r2SCAN+rVV10 run on Tl3Ca2PaS6 in C2/m finished: avg. Bader charge (Tl) = 0.61 e, avg. Bader charge (Ca) = 1.52 e, avg. Bader charge (Pa) = 2.33 e, avg. Bader charge (S) = -1.20 e
DFT-r2SCAN run on Sm₃GaC in #221 finished: average QTAIM atomic volume of Sm = 21.5 Å³, average QTAIM atomic volume of Ga = 41.7 Å³, average QTAIM atomic volume of C = 17.4 Å³